Formula, Symmetry, System, Theory, Remark, Result
TiVO4, Pca21, "Sb substituting for V, 1 in 8", HSE06, -, net spin moment of the cell 8 μB; largest spin moment on one atom 1.593 μB
ScAlO3 perovskite, Pnma, "Ba substituting for Sc, 1 in 8", LDA, -, net spin moment of the cell 0.991 μB; largest spin moment on one atom 0.194 μB
trigonal W2CrSe4Te2, "P3m1, #156", "neutral Te on the W site (site 2 of 2), 36-atom cell", optB88-vdW, "doubtful: the moment doesn't fit the electron count, so bands are partly filled on this k-mesh", net spin moment of the cell 0.843 μB; largest spin moment on one atom 1.962 μB
ilmenite-type NiTiO3, -, "Sc replacing Ni, 1 in 8", PBEsol, not the ground state, net spin moment of the cell 13 μB; largest spin moment on one atom 1.463 μB
trigonal HfSn3SSe7, "P3m1, #156", "Sb replacing Se (site 4 of 7), 1 in 21", r²SCAN+D3(BJ), "doubtful: the moment doesn't fit the electron count, so bands are partly filled on this k-mesh", net spin moment of the cell 0.750 μB; largest spin moment on one atom 0.124 μB
Cd5HgS4Se2, P3m1, "Ag substituting for Hg, 1 in 4", LDA, "doubtful: the moment doesn't fit the electron count, so bands are partly filled on this k-mesh", net spin moment of the cell 0.530 μB; largest spin moment on one atom 0.078 μB
two-layer pseudowollastonite (CaSiO3), -, "Ta replacing Ca (site 2 of 2), 1 in 6", PBEsol, -, net spin moment of the cell 2.965 μB
monoclinic ScAuOSe, "P21, #4", "neutral Au vacancy defect (2-fold site), 32-atom cell", PBEsol, doubtful, net spin moment of the cell 0.326 μB; largest spin moment on one atom 0.071 μB
monoclinic SiWO5, "C2/c, #15", "Sb replacing Si, 1 in 4", PBEsol, -, net spin moment of the cell 1 μB; largest spin moment on one atom 0.106 μB
orthorhombic Li3NpO4, "Fmmm, #69", "Ag replacing Li (site 1 of 3), 1 in 12", SCAN+rVV10, -, net spin moment of the cell 8 μB; largest spin moment on one atom 2.216 μB
monoclinic BaRuO4F, "C2/m, #12", "neutral F vacancy defect, 28-atom cell", HISS, -, net spin moment of the cell 5 μB
wurtzite MgSe, -, "Hf replacing Mg, 1 in 24", PBEsol+SOC, "doubtful: the moment doesn't fit the electron count, so bands are partly filled on this k-mesh", "net spin moment of the cell 1.702 μB; largest spin moment on one atom 0.939 μB; largest orbital moment on one atom, in size 0.303 μB"
tau-MnAl, "P4/mmm, #123", "Cd replacing Al, 1 in 16", HSE06, doubtful, net spin moment of the cell 59.93 μB
baddeleyite (ZrO2), -, "Cd replacing Zr, 1 in 8", optB86b-vdW, -, net spin moment of the cell 2 μB; largest spin moment on one atom 0.362 μB
trigonal BaMnS2O8, "P321, #150", "neutral O self-interstitial, 36-atom cell", r²SCAN+rVV10, -, net spin moment of the cell 15 μB; largest spin moment on one atom 4.385 μB
ScZn3InO6, R3m, "Au substituting for Zn (site 3 of 3), 1 in 9", r²SCAN+D3(BJ), -, net spin moment of the cell 1 μB; largest spin moment on one atom 0.434 μB